DFT results

Crystal & Symmetry & System & Functional & Remark & Result \\
\hline
Ga2O3 & C2/m & cleavage through a sheet of interstitial H in the (100) plane, β-gallia-type structure, axes b < c < a, β = 104°, 5.64 H per nm² or 1 per primitive cell of the plane, neutral cell, cut between atomic planes 1.83 Å apart, with O outermost on both sides, with H on the relaxed surface after cleaving & r2SCAN & - & Bader charge on H 0.60 e; minimum H-O distance 0.976 angstrom; H height above the topmost host atom 0.95 angstrom \\
H at an O vacancy site in amorphous In Zn oxide with In and Zn in the atomic ratio 1:3 & - & Zn–H–In bridge in charge state 0, Zn–H 1.62 Å, H–In 1.97 Å, min. H···O separation 2.52 Å & r2SCAN & a learned potential made the glass & Bader charge of H -0.45 e \\
single H atom inserted into amorphous Ta50Si20N30 & - & single-cell value, site of lowest energy, neighbors Ta (1.91 Å), Ta (1.97 Å), Ta (2.00 Å), Ta (2.05 Å) & r2SCAN & a learned potential made the glass & Bader charge on H -0.64 e; approximate V̄_H per atom 1.9 Å³; maximum atomic displacement in the host (occurring for Ta) 0.10 angstrom \\
Cu (copper) & Fm-3m & decohesion at a (111) layer of interstitial hydrogen atoms, 1 H per 9 primitive in-plane unit cells (planar density 2.01 × 10¹⁴ cm⁻²), electrically neutral cell, fracture plane between layers 2.06 Å apart, H inside the crystal before fracture & r2SCAN & - & Bader charge on H -0.27 e; minimum H-Cu distance 1.827 angstrom; dilation normal to the plane of the sheet 0.02 angstrom \\